r²SCAN+rVV10//rev-vdW-DF2 run on removal of the N(CH3)2 ligand from adsorbed Mo(N(CH3)2) on Mo(321) to form Mo* + N(CH3)2* (remark: the same calculation in rev-vdW-DF2 missed its lab check) finished: forward barrier E_a,fwd, referenced to the adsorbed reactant = 0.35 eV
scalar-relativistic r²SCAN run on an isolated pair of neutral He and Hf atoms, lowest electronic state found, spin-unrestricted finished: excess of α over β electrons at an interatomic distance of 2.4 Å = 2, excess of α over β electrons at an interatomic distance of 2.6 Å = 2, excess of α over β electrons at an interatomic distance of 2.8 Å = 2, excess of α over β electrons at an interatomic distance of 3 Å = 2, excess of α over β electrons at an interatomic distance of 3.25 Å = 2
ωB97M-V/SMD//B3LYP-D4 run on acid hydrolysis of the Si–C bond in the low-k organosilicate cluster model Si(OSiH3)2(OH)-CH3 by aqueous H3O⁺, 3 additional explicit water molecules, 1 M etchant, dissociative pathway (remark: this method missed its lab check; no saddle was found, so a constrained structure stands in for it; probably too high, as the hydronium must stay beside the bond) finished: electronic energy of the third transition state relative to the separated reactants (Si-O forms, Si-C breaks and H transfer) = 127.1 kJ/mol
ωB97X-D3(BJ) run on gaseous SnEt⁺, singlet, cation of: ethyltin finished: zero-point vibrational energy (ZPVE) = 1.728 eV, lowest harmonic vibrational wavenumber = 77 1/cm, ω_max (harmonic) = 3142 1/cm
CCSD(T)//ωB97X-D3(BJ) run on e + SbH2(SH) → H + SbH(SH)+ + 2e (dissociative ionization, gas phase) (remark: not checked against measurements) finished: thermochemical onset at 0 K = 10.40 eV
LDA on rescaled PBEsol geometries run on NiAl (space group Pm-3m, No. 221), step running parallel to [010] on Al-terminated (100) terraces, unreconstructed single-layer step, vicinal (201) surface, terrace width 5.7 Å, most stable edge termination in PBEsol at mid-range chemical potentials, lowest-coordinated atom 8-fold Al, deficit of 0.5 Al atoms per period relative to bulk plus terraces (remark: the same calculation in r2SCAN+rVV10 missed its lab check; not converged with the slab's thickness or the k-mesh) finished: step formation energy per period at chemical potentials midway between the elemental limits = 92 meV, step energy per unit length at chemical potentials midway between the pure-element limits = 32.3 meV/Å, step formation energy per period in the Ni-rich limit (μ_Ni of pure Ni) = -263 meV, step formation energy per period in the Al-rich limit (μ_Al of pure Al) = 447 meV
hybrid DFT (HSE06) run on wurtzite GaN (space group P63mc), interstitial Ni, charge +1, spin 1/2, about Cs symmetry, nucleus: Ga with 4 N at 1.90 to 2.10 Å and 1 Ni at 2.31 Å, 2.31 Å from the atom with the most spin, mean of 2 alike (remark: the sign means little, as η is near 1) finished: ⁶⁹Ga quadrupolar coupling constant C_Q = 33.6 MHz, asymmetry parameter η = 0.93
HSE06 on r²SCAN+rVV10 geometries run on antipolar o-Hf0.5Zr0.5O2 (Pbca), lattice-matched to the polar phase's (111) plane under -1% biaxial strain, own minimum-energy orientation, cation disorder from a single Hf16Zr16O64 SQS (remark: not checked against measurements) finished: calculated bandgap energy = 5.70 eV
HSE06 ΔSCF on r²SCAN+rVV10 geometries run on hydroxylated m-HfO2(-111) slab with 2.3 singly coordinated and 2.3 bridge-bonded OH groups per nm² of surface, C atom (in C6H17HfN2; bonded to 3 H and N; one of 2 alike) of the adsorbed product of the step O-Hf(NEtMe)3* → O-HfH(NEtMe)2* + MeN=CHMe (earlier: Hf(NEtMe)4 binds at O-H and loses NEtMe as HNEtMe), θ = 0.76 nm⁻² (remark: not checked against measurements; the product may have lower forms) finished: C 1s BE shift with respect to C attached to 3 H and one N in gas-phase tetrakis(ethylmethylamino)hafnium = -0.18 eV
DD-PBE0 on HSE06 geometries run on Si-I, pair made of substitutional Ga and a Fe interstitial, q = 0, S = 3/2, approximately C_3v symmetry finished: total net spin on iron atoms = 2.57 electrons, total net spin on gallium atoms = 0.05 electrons, total net spin on silicon atoms = 0.39 electrons
rev-vdW-DF2 run on Ta(110) (clean surface), ordered monolayer of the thiol C2H6S (R-SH → RS* + ½ H2, R = ethyl), molecules packed at 4.35 per nm², 1 to a cell (remark: this kind of calculation missed its lab check; such changes were mostly too negative) finished: ΔΦ = -2.37 eV
RPBE//rev-vdW-DF2 run on adsorbed cyclo[CH(SiH2)CHCHCHCH] on the Si-terminated tetragonal MoSi2(112) surface (remark: the same calculation in rev-vdW-DF2 missed its lab check; the surface itself rearranges; some starts fell apart, so it may be short-lived) finished: formation energy w.r.t. SiH4(g) + CH4(g) + H2(g) = 6.09 eV
ωB97X-D3(BJ) run on gaseous GeEt4, name: tetraethylgermane finished: zero-point vibrational energy (ZPVE) = 7.171 eV
r²SCAN on r²SCAN+rVV10 geometries run on (0001) face of ruthenium with 25% of its hcp hollows filled by oxygen in a 2×2 superstructure, surface Ru atom (bonded to O and 9 Ru, and to S of the adsorbate; 1.1 Å below the adsorbate-free surface's top heavy atom; one of 3 alike) beside reacted COS (split into CO (on Ru) and S (on Ru)), θ = 0.99 nm⁻² (remark: other products may be lower) finished: Bader charge on Ru in the ground state = 0.33 e, net Bader charge of the core-ionized ruthenium atom, core-hole charge included = 0.00 e
ωB97M-V//ωB97X-D3(BJ) run on gas-phase dissociative ionization e⁻ + MoCl5(NMe3) → MoCl4(NMe3)⁺ + Cl + 2 e⁻ (remark: not checked against measurements) finished: thermochemical onset at 0 K = 9.71 eV
hybrid DFT (HSE06) run on zinc blende AlP (space group F-43m, No. 216), Sb-for-Al substitution finished: transition level ε(2+/1+) measured from the VBM = 1.27 eV, transition level ε(2+/1+) measured down from the CBM = 1.01 eV, transition level ε(1+/0) measured from the VBM = 1.68 eV, transition level ε(1+/0) measured down from the CBM = 0.60 eV